Calculated properties

We ran r2SCAN on orthorhombic ordered Cd0.5Mg0.5S (Pmn21) and found that its volume is 24.0 Å³ per atom.

We ran HSE06 on BeZn2Te3 (P3m1) (at 1 GPa) and found that its volume is 26.3 Å³ per atom.

We ran r²SCAN+D3(BJ) on trigonal SSe7Sn3Zr (P3m1) and found that its volume is 25.7 Å³ per atom.

We ran rVV10 on trigonal Hf2SSe5Zr (P3m1) (at a pressure of 1.5 GPa) and found that its volume is 24.4 Å³ per atom.

When orthorhombic F (Cmce) (at a pressure of 3 GPa) is calculated with LDA, the volume is 10.0 Å³ per atom.

When CsAuF6 (R-3) (-2% biaxial strain in the (10-10) plane) is calculated with vdW-DF-C09, the volume is 15.3 Å³ per atom.

When Zr4TiIn (P4/mmm) is calculated with r2SCAN, the volume is 22.0 Å³ per atom.

We ran PBEsol on Cd2SO (Cm) and found that its volume is 19.9 Å³ per atom.